Q: What does rMS-RPBEl give for the (111) surface of VRu$_{3}$ (space group Pm$\bar{3}$m) (slab thickness = 8.7 Å)?
A: The electronic density of states near the Fermi level (within about 0.2 eV) is 0.975 states/eV per atom.

Q: What does DFT-PBEsol give for the (100) surface of perovskite zinc metagermanate (space group Pnma) (slab thickness = 5.1 Å)?
A: The surface formation energy is 1.0 J/m2.

Task: estimate the r2SCAN+SOC result for Sc$_{2}$AuAl$_{3}$ (space group P6$_{3}$/mmc) (remark: doubtful: it includes the strain energy of another functional's geometry).
Answer: formation energy from the elements -0.7 eV/atom

Task: estimate the r2SCAN+rVV10 result for a $\mathrm{Cu_{Pt}}$ center in WRhPtNi (space group I$\bar{4}$m2) (site fraction 1/8).
Answer: substitution energy 1.1 eV